First-principles data

Formula  Space group  Case  Functional  Electronic DOS in a window of about ±0.4 eV centered on the Fermi energy [states/eV per atom]  ΔE vs. the undeformed cell [meV/atom]  Applied uniaxial stress (σ > 0 for tension) [GPa]
Zr3Al3C5  P63/mmc  -1.5% uniaxial strain along [1-100], other dimensions held  DFT (PBE)  0.094  3.708  -6.379